compound	case	functional	remark	result
α-cristobalite SiO₂(101) with 4.9 Q³ silanols/nm²	B atom (in BBr2; bonded to 2 Br, and to O of the surface) of the adsorbed product of the step O-H* + BBr3 → O-BBr2* + HBr, coverage 0.61 × 10¹⁴ cm⁻²	r²SCAN ΔSCF on r²SCAN+rVV10 geometries	its lab check passed, but had no case like this; the product may have lower forms	BE(B 1s) relative to E_vac of the surface prior to adsorption (single-line experimental calibration) 198.84 eV
reaction Ru(acac)3(g) + 3 Al(C2H5)3(g) → RuAl(s) + 2 Al(C2H5)2(acac)(g) + 3/4 CHCCCH(g) + 5 C2H4(g) + 2 CO(g) + 21/4 H2(g)	acac: acetylacetonate	ωB97M(2) with measured sublimation enthalpies and rev-vdW-DF2's formation energy of the solid	the same calculation in ωB97M-V missed its lab check	reaction enthalpy at 298 K 3.18 eV
amorphous InGaO_x (In/Ga = 3/1)	O atom (bonded to 2 In and 1 Ga; 3.19 Å from the defect) at an O vacancy holding two H (charge 0; as two H on metals; the missing O was bonded to 2 In and 2 Ga; nearest metals Ga at 1.8 Å, In at 2.3 Å, Ga at 2.5 Å, In at 2.6 Å and Ga at 3.5 Å)	r2SCAN	such values missed their lab check; a learned potential made the glass	oxygen-17 quadrupolar coupling C_Q 6.50 MHz; asymmetry η_Q of the quadrupole coupling tensor 0.47
amorphous Si₂N₂O with 1.7 × 10¹⁴ NH₂/cm², 3.4 × 10¹⁴ OH/cm² and 3.4 × 10¹⁴ NH/cm²	etch step (*N)(*O)2Si(NH2) + HF(g) + H2O(g) → (*O)2SiF(NH2) + *NH + H2O(g) (HF breaking the Si-N back bond, with H2O as the proton's relay), Si site, starting coordination 2 O (1.63, 1.64 Å) + 2 N (1.71, 1.72 Å), rupture of the 1.72 Å bond, lateral cell area 1.18 nm²	transition-state theory on r²SCAN+rVV10	this method missed its lab check on barriers; a higher saddle may lie on the way; its edge-sharing tetrahedra may be unusually reactive; one patch of a glass that a learned potential made; one site of one small amorphous model; the surface is metastable, as it has a lower form	log₁₀ of the surface reaction rate constant k (s⁻¹) from the adsorbed state at 25 °C -8.9; log₁₀ of the surface reaction rate constant k (s⁻¹) from the adsorbed state at 250 °C 0.1; log₁₀ of the surface reaction rate constant k (s⁻¹) from the adsorbed state at 600 °C 4.9